Computed values

formula, case, theory, remark, "surface binding energy of the solute relative to a substitutional site in bulk Cu, negative for binding, at the most stable site on either fracture surface [eV]"
fcc Cu Σ17(410)[001] STGB with a solute Zn atom, one solute atom per 0.79 nm², r2SCAN, not checked against measurements, -0.33